Computed values

r2SCAN predicts that TiRuCu2 (P4/mmm) has an in-plane ρ0 × λ (⊥ c) of 41.15 10⁻¹⁶ Ω m² and a c-axis resistivity scaling figure of merit (ρ0λ) of 28.13 10⁻¹⁶ Ω m².
r2SCAN predicts that Co2NiAl3 (C2/m) (remark: without LO-TO splitting) has a highest-frequency Γ mode without LO–TO splitting of 416 cm-1.
PBEsol predicts that NbNiCu2 (P4mm) (remark: without LO-TO splitting) has a highest-frequency Γ mode without LO–TO splitting of 263 cm-1.
r²SCAN+D3(BJ)-ATM predicts that CsRbAu2Te2Se4 (C2) has a computed band-gap energy of 1.23 eV.
LAK predicts that YRu2Ge2 (I4/mmm) has a density of states within about 0.2 eV of the Fermi energy of 0.476 states/eV per atom.
r2SCAN gives Y3PtAl3Sn2 (P-62m) an average volume per atom of 21.9 Å³/atom.
PBEsol predicts that ScPdSn (F-43m) has a density of states within about 0.2 eV of the Fermi energy of 0.936 states/eV per atom, a ⟨vF⟩ of 3.377 10⁵ m/s, a G_VRH of 34.90 GPa, an E_VRH of 94.25 GPa, an elastic constant C11 of 155.8 GPa and an elastic constant C12 of 79.62 GPa.
WC predicts that LaRu2Ge2 (I4/mmm) has a density of states within about 0.2 eV of the Fermi energy of 0.448 states/eV per atom.
PBEsol predicts that rhombohedral BiAlO3 (R3c) (biaxially strained by +2.4% in the (11-20) plane) has a computed direct band gap of 2.914 eV.
r2SCAN predicts that Na2YSbSe4 (P2/m) has a ρ_calc of 4.615 g/cm³, a nearest-neighbor distance averaged over all atoms of 2.914 Å, a unit-cell edge length a of 7.194 Å, a unit-cell edge length b of 4.128 Å, a c lattice constant of 7.335 Å and an interaxial angle β in the conventional cell of 108.9 degrees.
r²SCAN+D3(BJ) gives NiAgC4N4 (Cmcm) (remark: doubtful: two programs disagree under rVV10) a c lattice constant of 6.146 Å.
r2SCAN gives ZnIn2SnN4 (I-4) a ρ_calc of 6.697 g/cm³, a nearest-neighbor distance averaged over all atoms of 2.088 Å, a unit-cell edge length a of 4.891 Å, a c lattice constant of 9.737 Å and an average In-site bond length (4 nearest neighbors) of 2.163 Å.
BEEF-vdW predicts that LaFBrI (R3m) has a lowest zone-center optical phonon frequency (negative if imaginary) of 68.73 cm-1.
PBEsol predicts that RhAsSe (Pca21) (remark: doubtful) has an effective mass of electrons of 0.35 m₀.
HSE06 gives SiC (P4_2/mnm) (ε_biax = +1.6% in the (001) plane, all other strains zero) a computed band-gap energy of 3.04 eV. Experiment gives unstrained SiC (α, P63mc) a band gap of 3.03 eV (0 K).
rev-vdW-DF2 predicts that Pt2AgGa2 (P-3m1) has a density of states within about 0.2 eV of the Fermi energy of 0.342 states/eV per atom.
r²SCAN+D3(BJ) predicts that Al4Se3S3 (Cm) (-0.5% axial strain in the [001] direction) has a lowest zone-center optical phonon frequency (negative if imaginary) of 55.04 cm-1.
HISS predicts that NbTi3C4 (Cmmm) has an average volume per atom of 10.2 Å³/atom.
HSE06 predicts that InGa2BN4 (R3m) has a computed band-gap energy of 2.10 eV.
r2SCAN gives Mo2SiGe3 (Cm) a formation energy per atom of -0.17 eV per atom.
r²SCAN+D3(BJ)-ATM gives Ti2GeC (R-3m) (remark: doubtful: the average over energy may be far from the value at the Fermi level itself, and can even change the other way) a density of states within about 0.2 eV of the Fermi energy of 0.506 states/eV per atom and a ⟨vF⟩ of 4.062 10⁵ m/s.
PET-OMat-S (machine-learned potential) gives Hg2Mg4SeTe5 (P3m1) a lowest zone-center optical phonon frequency (negative if imaginary) of 15.69 cm-1.
r2SCAN predicts that LiSnAs (R-3m) (biaxially strained by -2% in the (10-10) plane) has an energy difference ΔE with respect to the unstrained lattice of 4.595 meV per atom and a mean in-plane stress (negative in compression) of -1.737 GPa.
PBEsol gives FeV (Pm-3m) (biaxially strained by -1% in the (001) plane) a density of states within about 0.2 eV of the Fermi energy of 1.348 states/eV per atom, a ⟨vF⟩ of 2.781 10⁵ m/s, a DOS spin polarization near EF of 61.17 %, a maximum spin magnetic moment on a single atom of 0.893 μB, an energy difference ΔE with respect to the unstrained lattice of 1.375 meV per atom and a mean in-plane stress (negative in compression) of -2.000 GPa. In the lab, unstrained FeV (Pm-3m) shows an ordered moment of 0.9 μB (for Fe, ordered alloy, sublattice average, slight atomic disorder, neutron diffraction).